First-principles data

- rutile MgF2 [P4_2/mnm], point defect Pt_i: r2SCAN meta-GGA (remark: the spin is unsure; a lower state may be missing) Pt local moment for q = +3 (PAW sphere) 0.72 μ_B, Pt local moment for q = +1 (PAW sphere) 0.80 μ_B
- ordered Hf0.5Zr0.5O2 [P2_1], point defect Pt_Zr, chemically ordered alloy: r2SCAN meta-GGA (remark: the spin is unsure) Pt local moment for q = +3 (PAW sphere) 0.33 μ_B, Pt local moment for q = +1 (PAW sphere) 0.34 μ_B, Pt local moment for q = -1 (PAW sphere) 0.62 μ_B